At the r2SCAN+rVV10 with HSE06 band edges level, O on Sb's site in GaAlSb2 [P-4m2] (an ordered alloy) (remark: this method missed its lab check on levels) shows a ZPL position for electron capture by a center of charge 0 of 0.64 eV, a Franck–Condon shift for electron capture at charge 0 of 0.58 eV, an average vibrational quantum for electron capture by a centre of charge 0 of 15 meV, a lower limit of the Huang-Rhys parameter for electron capture at q = 0 of 38.0 and a classical NMP barrier (e⁻ capture, initial charge state 0) of 0.00 eV.